We ran ωB97X-D3(BJ) on the gas-phase ligand exchange WO2Cl2 + SiH2I2 → WO2ClI + SiH2ClI and found that its d(W–I) of the new bond in the first product is 2.58 Å, its Mayer bond index for the W-I bond formed in the first product is 1.13, its q_Hirshfeld(W) in product 1 is 0.70 e, its Si-Cl distance (new bond, second product) is 2.04 Å, its MBO of the newly formed Si–Cl bond in product 2 is 1.18 and its Hirshfeld charge on Si in the second product is 0.30 e.